Simulation summary

We ran HSE on B incorporated on the Zn sublattice (site 2 of 3) in Zn₃S₂Se [P2₁, No. 4] (1 in 12) (remark: doubtful) and found that its M_tot per cell is 0.000 μB and its max. atomic spin moment ms is 0.000 μB.

We ran r2SCAN+rVV10 on O_Cl (site 1 of 2) in Au1 Cl2 Cs4 H1 [P2/m, no. 10] (1 in 8) and found that its M_tot per cell is 1 μB and its max. atomic spin moment ms is 0.942 μB.

When neutral Va_Sc in a sheet of Cl1 Sc1 Se1 (36-atom cell) is calculated with r2SCAN+D3(BJ)-ATM, the M_tot per cell is 1 μB and the max. atomic spin moment ms is 0.504 μB.

We ran GGA-PBEsol on Cl_O (4-fold site) in M-type GdTaO4 (1 in 16) and found that its M_tot per cell is 27 μB and its max. atomic spin moment ms is 6.769 μB.

When Ag_Mg (site 4 of 4) in ordered Mg0.875Zn0.125O [P4/mmm, no. 123] (1 in 28) is calculated with r2SCAN+D4, the M_tot per cell is 1 μB and the max. atomic spin moment ms is 0.424 μB.

When Fe_Ag in monoclinic Ag2CO3 (1 in 12) is calculated with optB88-vdW (remark: doubtful: the moment doesn't fit the electron count, so bands are partly filled on this k-mesh), the M_tot per cell is 3.523 μB and the max. atomic spin moment ms is 3.263 μB.

When neutral Va_Sn in Cr3 Se8 Sn2 [C2/m, no. 12] (26-atom cell) is calculated with HSE, the M_tot per cell is 15.56 μB and the max. atomic spin moment ms is 3.283 μB.

When Fe_Ge in As2 Ge1 Te4 [R-3m, no. 166] (14.3% Fe) is calculated with DFT-LDA, the M_tot per cell is 4 μB and the max. atomic spin moment ms is 3.028 μB.

When vanadium on the Cu site in hexagonal delafossite ScCuO2 (25% V) is calculated with r2SCAN-L (remark: doubtful: the moment doesn't fit the electron count, so bands are partly filled on this k-mesh), the M_tot per cell is 2.12 μB and the max. atomic spin moment ms is 1.766 μB.

When Sn_Nb in orthorhombic perovskite KNbO3 (1 in 8) is calculated with r²SCAN (remark: doubtful: the moment doesn't fit the electron count, so bands are partly filled on this k-mesh), the M_tot per cell is 0.555 μB and the max. atomic spin moment ms is 0.043 μB.

We ran GGA-PBEsol on N_O (4-fold site) in Li2 O4 Rb2 Th1 [C2/m, no. 12] (1 in 16) and found that its M_tot per cell is 1 μB and its max. atomic spin moment ms is 0.614 μB.

We ran MS-B86bl on Se_I (site 1 of 2) in Cs1 I6 Rb2 Y1 [R3, no. 146] (1 in 18) and found that its M_tot per cell is 1 μB and its max. atomic spin moment ms is 0.420 μB.

We ran optB88-vdW on Nb substituting for Cr in CrO2F2 [P21/c] (1 in 8) and found that its M_tot per cell is 1 μB and its max. atomic spin moment ms is 0.551 μB.

We ran GGA-PBEsol on Hf_Bi in tetragonal zircon BiVO4 [I4_1/amd, no. 141] (1 in 6) and found that its M_tot per cell is 1 μB and its max. atomic spin moment ms is 0.160 μB.

When neutral Ca_Fe in Ba3 Ca1 Fe2 O9 [P-3m1, no. 164] (30-atom cell) is calculated with r2SCAN+rVV10 (remark: doubtful: the moment doesn't fit the electron count, so bands are partly filled on this k-mesh), the M_tot per cell is 2.25 μB and the max. atomic spin moment ms is 2.362 μB.

We ran MS0 on neutral Va_Sb (3-fold site) in Mg2 Sb3 Sr2 [P-1, no. 2] (28-atom cell) and found that its M_tot per cell is 1 μB and its max. atomic spin moment ms is 0.114 μB.

We ran GGA-PBEsol on Hf_In in Al1 In1 Te4 Zn1 [I-4, no. 82] (1 in 5) and found that its M_tot per cell is 0.911 μB and its max. atomic spin moment ms is 0.343 μB.

We ran DFT-LDA on Te_Cl in rock-salt AgCl [Fm-3m, no. 225] (3.7% Te) (remark: doubtful) and found that its M_tot per cell is 0.922 μB and its max. atomic spin moment ms is 0.131 μB.

We ran r²SCAN on a neutral F vacancy in KNaTiF6 [P312] (27-atom cell) and found that its M_tot per cell is 1 μB and its max. atomic spin moment ms is 0.573 μB.

When a neutral Sc-on-Mn antisite in Sc2MnS4 [Fd-3m] (28-atom cell) is calculated with r2SCAN+rVV10 (remark: not the ground state; doubtful: the moment doesn't fit the electron count, so bands are partly filled on this k-mesh), the M_tot per cell is 14.56 μB and the max. atomic spin moment ms is 4.335 μB.

We ran DFT-LDA on N1 O9 V4 [P1, no. 1] (close pair) and found that its M_tot per cell is 2 μB and its max. atomic spin moment ms is 1.683 μB.

We ran HISS on Fe_Mo (next to 2 S and 4 Te) in Mo3 S2 Te6 Ti1 [Pm, no. 6] (1 in 6) and found that its M_tot per cell is 1.879 μB and its max. atomic spin moment ms is 3.233 μB.

When Sr substituting for Ti in TiS2 [I41/amd] (1 in 8) is calculated with r²SCAN (remark: doubtful: the moment doesn't fit the electron count, so bands are partly filled on this k-mesh), the M_tot per cell is 0.556 μB and the max. atomic spin moment ms is 0.070 μB.

When a neutral K vacancy in CsKNiC4N4 [C2/c] (44-atom cell) is calculated with DFT-LDA, the M_tot per cell is 1 μB and the max. atomic spin moment ms is 0.273 μB.